DFT results

crystal & symmetry & system & method & result \\
\hline
tetragonal HfTiAg$_2$ & P4mm & - & PET-MAD-S 1.6 (machine-learned potential) & lowest zone-center optical phonon frequency (negative if imaginary) 115.7 cm^-1 \\
orthorhombic Li$_2$GeS$_3$ & Imm2 & - & HSE06 & lowest zone-center optical phonon frequency (negative if imaginary) 94.91 cm^-1 \\
SrCa2Cd & P4mm & - & PET-OMat-S (machine-learned potential) & lowest zone-center optical phonon frequency (negative if imaginary) 70.25 cm^-1 \\
cubic SrCaAuSb & F$\bar{4}$3m & ε_[100] = -0.75%, uniaxial & HSE06 & lowest zone-center optical phonon frequency (negative if imaginary) 45.25 cm^-1 \\
hexagonal HfAu$_2$ & P6/mmm & - & HSE06 & lowest zone-center optical phonon frequency (negative if imaginary) 51.39 cm^-1 \\
BeZn3Se4 & P3m1 & - & PBEsol & lowest zone-center optical phonon frequency (negative if imaginary) 44.88 cm^-1; κ$_l$,avg (300 K) 14.66 W/(m·K); phonon thermal conductivity κ$_{ph}$ in the plane normal to c at 300 K 15.89 W/(m·K); phonon thermal conductivity along the c-axis at 300 K 12.21 W/(m·K); average lattice thermal conductivity of the isotopically pure crystal at 300 K 15.40 W/(m·K) \\
tetragonal LiZn$_2$GaSe$_4$ & I$\bar{4}$2m & - & vdW-DF2 & lowest zone-center optical phonon frequency (negative if imaginary) 71.25 cm^-1 \\
hexagonal CuF$_3$ & P6$_3$22 & - & r²SCAN & lowest zone-center optical phonon frequency (negative if imaginary) 168.8 cm^-1 \\
trigonal BaLaNi$_2$Bi$_2$ & P$\bar{3}$m1 & - & SevenNet-l3i5 (machine-learned potential) & lowest zone-center optical phonon frequency (negative if imaginary) 26.79 cm^-1 \\
trigonal LiYSTe & P3m1 & - & HISS & lowest zone-center optical phonon frequency (negative if imaginary) 102.5 cm^-1 \\
hexagonal CoAl & P6/mmm & - & EAM (force field) & lowest zone-center optical phonon frequency (negative if imaginary) -148.0 cm^-1 \\
triclinic Ca$_4$RuN$_4$ & P$\bar{1}$ & - & PET-OMat-S (machine-learned potential) & lowest zone-center optical phonon frequency (negative if imaginary) 111.6 cm^-1 \\
rhombohedral Sc$_2$Ru$_3$Ir & R$\bar{3}$m & - & PBEsol & lowest zone-center optical phonon frequency (negative if imaginary) 71.27 cm^-1 \\
rhombohedral CsLaIn$_2$I$_6$ & R3 & under biaxial strain of +1.6% in the (0001) plane, other dimensions fixed & r²SCAN & lowest zone-center optical phonon frequency (negative if imaginary) 20.50 cm^-1; mean electronic dielectric constant ε$_∞$ 3.881; polarization-averaged long-wavelength refractive index 1.970 \\
hexagonal TaAl$_2$ & P6/mmm & - & HSE06 & lowest zone-center optical phonon frequency (negative if imaginary) 126.1 cm^-1 \\
CdI2-type SiS2 & P-3m1 & +1.5% biaxial strain in the (0001) plane & MACE-MPA-0+D3(BJ) (machine-learned potential) & lowest zone-center optical phonon frequency (negative if imaginary) 223.8 cm^-1 \\